formula & space group & theory & magnetic moment per atom [Bohr magnetons per atom] \\
\hline
BaAg8 & Cmcm & PBEsol & 0.00 \\